Simulation summary

Calculations on the (010) GaIn<sub>4</sub>Te<sub>3</sub>Se<sub>2</sub> surface (R3m) (8.4 Å film) with GGA-PBEsol yield a density of electronic states g(E) within roughly 0.2 eV on either side of the Fermi level of 0.281 states/eV per atom. With DFT-LDA, we obtain for the (110) Cu<sub>2</sub>AuRh surface (P4/mmm) (3.9 Å film) a density of electronic states g(E) within roughly 0.2 eV on either side of the Fermi level of 1.362 states/eV per atom. Calculations on a 2D sheet of Pt<sub>2</sub>IrS<sub>6</sub> (C2/m) (2 layers) with MS1 yield a density of electronic states g(E) within roughly 0.2 eV on either side of the Fermi level of 0.418 states/eV per atom. Calculations on the (10-11) surface of Mn3Ge (P63/mmc) (12.0 Å film) with GGA-PBEsol (remark: doubtful) yield a density of electronic states g(E) within roughly 0.2 eV on either side of the Fermi level of 1.010 states/eV per atom, a spin polarization around the Fermi energy of 7.72 % and a largest local magnetic moment (spin contribution) of 2.656 μB. Calculations on the (110) Al<sub>5</sub>Cu<sub>2</sub>Ni<sub>2</sub>Ru surface (P4/mmm) (4.2 Å film) with GGA-PBEsol yield a density of electronic states g(E) within roughly 0.2 eV on either side of the Fermi level of 0.630 states/eV per atom. With HISS, we obtain for the (001) CuZrGe surface (Pnma) (3.7 Å film) a density of electronic states g(E) within roughly 0.2 eV on either side of the Fermi level of 0.419 states/eV per atom. Calculations on the (100) CuTiGeSi surface (P4/nmm) (5.4 Å film) with HSE yield a density of electronic states g(E) within roughly 0.2 eV on either side of the Fermi level of 0.429 states/eV per atom. Calculations on the (110) InAu<sub>3</sub>Sb<sub>2</sub> surface (I4/mmm) (11.2 Å film) with MS-B86bl yield a density of electronic states g(E) within roughly 0.2 eV on either side of the Fermi level of 0.456 states/eV per atom.